Formula, Case, Functional, Remark, Result
silicon-I, "Se-O pair (Se(Si)–O(i)), charge state +1, Cs symmetry", PBEsol at r²SCAN's lattice, -, average distance between the defect O and its 2 neighbouring Si atoms in a supercell of 64 lattice sites sampled at a single k-point 1.632 angstrom
β-silicon nitride, "O-O pair (O(N)–O(N)), q = 0, point group C1", PBEsol at r²SCAN's lattice, the structure may be metastable in r2SCAN, "⟨d(O–Si)⟩ (2 neighbors, defect O with the smaller minimum O–Si distance) 1.630 angstrom; mean O–Si distance over 2 neighbors of the defect O with the longer nearest-Si distance 1.651 angstrom"